- cubic ThFe<sub>2</sub> (space group Fd-3m), spin-paired calculation: WC (remark: doubtful: it includes the strain energy of another functional's geometry) E − E<sub>FM</sub> (reference started ferromagnetic) 108.8 meV per Fe atom
- cubic pyrochlore Cd<sub>2</sub>Nb<sub>2</sub>O<sub>7</sub>: PBE effective mass of electrons 0.33 m_e